Within a mean-field microkinetic model on RPBE//rev-vdW-DF2 (worse than guessing on published processes), thermal (plasma-free) ALD of Mo on Mo(110), Mo(C6H6)2 + N2O chemistry (doses: 10 Pa for 2 s then 100 Pa for 10 s, with 5 s purges) (remark: this model missed its lab check; the model has no sink for the precursor's carbon, so any that stays limits growth; saturation is unsure, as dense layers rebuild the surface; no growth of Mo, with solid Mo4O11 favoured; that may be false, as this functional puts deposition too far uphill; the lack of growth may be false, as a ligand can't leave in the model) is found to have a net growth per cycle (GPC) of Mo at 100 °C of 0.00 atoms/nm².

Within a mean-field microkinetic model on optB88-vdW//rev-vdW-DF2 (worse than guessing on published processes), MoI4/Si2Cl6/H2 thermal ALD of Mo3Si (dosed in that order) on Si-terminated Mo3Si(110) (doses: 10 Pa for 2 s then 100 Pa for 10 s then 100 Pa for 10 s, with 5 s purges) (remark: this model missed its lab check; growth from the precursor alone may be false; unlimited, CVD-like growth from an endless supply of gas, off the film's composition, with solid MoI2 favoured) is found to have a net growth per cycle (GPC) of Mo at 300 °C of 130 atoms/nm², a net growth per cycle (GPC) of Si at 300 °C of 2.6 atoms/nm², a net growth per cycle (GPC) of Mo at 400 °C of 3200 atoms/nm² and a net growth per cycle (GPC) of Si at 400 °C of 2.7 atoms/nm².

thermal ALD of MoSi2 on Si-terminated tetragonal MoSi2(112) from MoO2Br2, then SiH3N(CH3)2 (doses: 10 Pa for 2 s then 100 Pa for 10 s, with 5 s purges) was studied in a mean-field microkinetic model on optB88-vdW//rev-vdW-DF2 (worse than guessing on published processes) (remark: this model missed its lab check; some by-products' volatility is assumed; saturation is unsure, as dense layers rebuild the surface; no growth of MoSi2, with solid SiO2 favoured; that may be false, as this functional puts deposition too far uphill), where its net growth per cycle (GPC) of Mo at 100 °C equals 0.00 atoms/nm², its net growth per cycle (GPC) of Si at 100 °C equals 0.00 atoms/nm², its net growth per cycle (GPC) of Mo at 200 °C equals 0.00 atoms/nm², its net growth per cycle (GPC) of Si at 200 °C equals 0.00 atoms/nm², its net growth per cycle (GPC) of Mo at 400 °C equals 0.00 atoms/nm² and its net growth per cycle (GPC) of Si at 400 °C equals 0.00 atoms/nm².